Computed values

Q: What does r²SCAN ΔSCF on r²SCAN+rVV10 geometries give for a surface Ru atom (bonded to 6 Al and 4 Ru, and to C and O of the adsorbate; 0.1 Å above the adsorbate-free surface's top heavy atom) beside intact adsorbed CF3COOH on clean (110)-oriented RuAl surface (θ = 1.00 nm⁻²) (remark: its lab check passed, but had no case like this)?
A: The ruthenium 3d5/2 core-electron binding energy shift (ΔCEBE) from the same level in the substrate is 0.54 eV, the initial-state Ru 3d5/2 chemical shift referenced to the substrate signal is 0.51 eV and the final-state component of the Ru 3d5/2 CLS (referenced to the substrate line) is 0.03 eV.